Computed values

tetragonal oxygen (I4/mmm, no. 139), at 6 GPa | r2SCAN+D3(BJ) (remark: doubtful) | mean nearest-neighbour distance: 1.218 Å | shortest O–X distance (X in the first shell): 1.218 Å | longest O bond length in the first coordination shell: 1.218 Å
tetragonal HgPb4Te5 (I4/mmm, no. 139), +1% equibiaxial strain in (001) | GFN1-xTB (tight binding) | average volume per atom: 30 Å^3/atom
tetragonal iron antimonate (I41md, no. 109) | HSE06 hybrid DFT (remark: doubtful: it includes the strain energy of another functional's geometry) | formation enthalpy: -1.5 eV/atom
orthorhombic Li2RbBrCl2 (Immm, no. 71), +1.6% strain along [010], no Poisson relaxation | HSE06+BSE | binding energy of the lowest zero-momentum exciton: 0.891 eV | photon energy of the first optically allowed exciton resonance: 5.151 eV | n(589 nm) with excitonic effects: 1.823